Computed values

According to PET-OMat-S (machine-learned potential), Ni$_2$V in I4/mmm has a ΔH$_f$ of -0.21 eV atom⁻¹.
At the GGA-PBEsol level, Co$_7$CaO$_{12}$ in Im$\bar{3}$ (remark: not the ground state) shows a ΔH$_f$ of -1.28 eV atom⁻¹.